Computed values

According to ωB97X-D3(BJ), gaseous RhMeF⁻ (triplet, anion of: fluoro(methyl)rhodium) has a Hirshfeld atomic charge of Rh of -0.05 e, a total Hirshfeld charge of the methyl group of -0.45 e, a Hirshfeld atomic charge of F of -0.50 e, a Hirshfeld spin population on the Rh atom of 1.86, a Hirshfeld spin on the Me ligand of 0.05 and a Hirshfeld spin population on the F atom of 0.08.
According to ωB97X-D3(BJ), gaseous RhF5⁺ (quartet, cation of: rhodium pentafluoride) has a Hirshfeld atomic charge of Rh of 1.22 e, a lowest Hirshfeld (stockholder) charge at any one fluorine centre of -0.06 e, a maximum Hirshfeld atomic charge q_max(F) of 0.00 e, a Hirshfeld spin population on the Rh atom of 1.60, a lowest Hirshfeld atomic spin density among the F atoms of 0.14 and a highest Hirshfeld-partitioned spin population at a single F center of 0.32.
According to ωB97X-D3(BJ), gaseous RhF2⁺ (triplet, cation of: rhodium difluoride) has a Hirshfeld atomic charge of Rh of 1.21 e, a q_Hirshfeld per F atom of -0.10 e, a Hirshfeld spin population on the Rh atom of 1.39 and a Hirshfeld spin on each F of 0.30.
At the ωB97X-D3(BJ) level, gaseous RhMe(CO)⁺ (doublet, cation of: carbonyl(methyl)rhodium) shows a Hirshfeld atomic charge of Rh of 0.71 e, a total Hirshfeld charge of the methyl group of 0.11 e, a Hirshfeld charge on the CO ligand of 0.18 e, a Hirshfeld spin population on the Rh atom of 0.99, a Hirshfeld spin on the Me ligand of -0.02 and a spin population (Hirshfeld) of coordinated CO of 0.03.